{"compound": "Ba2Mg15Al2", "space_group": "R-3m", "system": "(10-11) surface", "method": "r²SCAN+rVV10", "work function [eV]": 3.3}
{"compound": "tetragonal Mo2B", "space_group": "I4/mcm", "system": "(211) surface", "method": "r2SCAN meta-GGA", "work function [eV]": 4.7}